| formula | symmetry | case | method | remark | ΔE vs. the undeformed cell [meV per atom] | average in-plane stress (σxx + σyy)/2 (tensile > 0) [GPa] |
|---|---|---|---|---|---|---|
| SnGeSe4 | C2/m | -0.75% biaxial strain in the (100) plane | PET-OMAD-S+D3(BJ) (machine-learned potential) | doubtful: it relaxed to a cell whose proportions differ from the given one's by over 8% | 0.790 | -0.718 |